Computed values

Q: What does LDA give for B1 Cs1 F4 (001) (Pnma) (11.5 Å film)?
A: The ionization potential is 8.57 eV.

Q: What does HSE06 give for the (100) surface of RbSrCl2Br (P4/mbm) (7.6 Å film)?
A: The ionization potential is 7.57 eV.

Q: What does LDA give for Pb2 S3 Sn1 (010) (Pmmn) (6.2 Å film)?
A: The ionization potential is 4.42 eV.

Q: What does mBEEF give for Cd1 Se4 Te1 Zn4 (100) (I4̄m2) (8.2 Å film)?
A: The ionization potential is 5.82 eV.

Task: estimate the r2SCAN+SOC result for the (100) face of weissbergite (TlSbS₂) (8.6 Å film).
Answer: ionization potential 5.23 eV

Q: What does r2SCAN+rVV10 give for a sheet of Hf2S3Se?
A: The ionization potential is 6.39 eV.

Task: estimate the SOGGA result for the V_Pt⁰ defect in a sheet of Cl2 Pt1 Te1 (32-atom cell) (remark: doubtful).
Answer: ionization potential 6.28 eV

Q: What does MS1 give for Ag1 S1 Se2 Sr1 Y1 (110) (Cmcm) (3.9 Å film)?
A: The ionization potential is 4.80 eV.

Q: What does r2SCAN+D3(BJ) give for a sheet of In2SeS (P63mc) (1 layer) (remark: doubtful)?
A: The ionization potential is 6.52 eV.

Q: What does LDA give for the (010) surface of SrHN (Pnma) (7.8 Å film)?
A: The ionization potential is 2.85 eV.

Q: What does HSE06 give for the (010) surface of Ag2Se (Pnma) (4.8 Å film)?
A: The ionization potential is 6.22 eV.

Q: What does HSE06 give for Cd2 Mg2 S3 Te1 (112̄0) (P3m1) (8.4 Å film)?
A: The ionization potential is 6.01 eV.